Calculated properties

When Pd5Hf (space group F-43m) (at 5 GPa) is calculated with GGA-PBE, the density of states N(E) averaged over approximately EF ± 0.2 eV is 0.683 states/eV per atom.
We ran GGA-PBE on AgCo3InBi (space group P-6m2) (remark: doubtful) and found that its density of states N(E) averaged over approximately EF ± 0.2 eV is 1.156 states/eV per atom.
When a sheet of NiBi2Te4 is calculated with LDA (VWN), the density of states N(E) averaged over approximately EF ± 0.2 eV is 0.691 states/eV per atom.
We ran r²SCAN on cubic V3Si (on the lattice of V3Ge) (remark: doubtful: the average over energy may be far from the value at the Fermi level itself, and can even change the other way) and found that its density of states N(E) averaged over approximately EF ± 0.2 eV is 1.463 states/eV per atom.